First-principles data

Al1 Cl2 Cr1 O2 (Pmm2, #25), Co at the Cr position, sublattice concentration 1/4 by r2SCAN+rVV10 => total spin moment per cell 11 μ_B, highest spin magnetic moment among all atomic sites 2.772 μ_B